Computed values

## SiHBr* → SiH* + Br* on the Si-terminated C54-TiSi2(111) surface
rev-vdW-DF2 results
r(Si···Br) of the scissile bond in the transition structure: 3.06 angstrom
imaginary frequency of the transition state (magnitude, rigid slab): 78 1/cm
net adsorbate charge at the transition state from Bader analysis: -0.59 e
ZPE correction to E_a,fwd: -0.03 eV

## MoSi2(10-11) surface reaction SiBr2Cl2* → SiBrCl2* + Br* (hexagonal crystal structure, Si-terminated slab)
rev-vdW-DF2 results
remark: the surface itself rearranges
r(Si···Br) of the scissile bond in the transition structure: 2.54 angstrom
imaginary frequency of the transition state (magnitude, rigid slab): 51 1/cm
net adsorbate charge at the transition state from Bader analysis: -0.38 e
ZPE correction to E_a,fwd: -0.03 eV

## the reaction SiH2Br2* → SiH2Br* + Br* on Mo(110)
rev-vdW-DF2 results
remark: it probably has a faster way to split; further bonds break past the saddle
r(Si···Br) of the scissile bond in the transition structure: 2.69 angstrom
imaginary frequency of the transition state (magnitude, rigid slab): 64 1/cm
net adsorbate charge at the transition state from Bader analysis: -0.95 e
ZPE correction to E_a,fwd: -0.05 eV

## SiBr2I(ads) → SiBrI(ads) + Br(ads) on HfSi(210) (Si termination, b < c < a setting)
rev-vdW-DF2 results
r(Si···Br) of the scissile bond in the transition structure: 2.98 angstrom
imaginary frequency of the transition state (magnitude, rigid slab): 68 1/cm
net adsorbate charge at the transition state from Bader analysis: -0.86 e
ZPE correction to E_a,fwd: -0.01 eV

## SiHBr(a) → SiH(a) + Br(a) on the Si-terminated (10-12) face of NbSi2
rev-vdW-DF2 results
remark: an earlier saddle may be higher
r(Si···Br) of the scissile bond in the transition structure: 3.12 angstrom
imaginary frequency of the transition state (magnitude, rigid slab): 66 1/cm
net adsorbate charge at the transition state from Bader analysis: -0.57 e
ZPE correction to E_a,fwd: -0.01 eV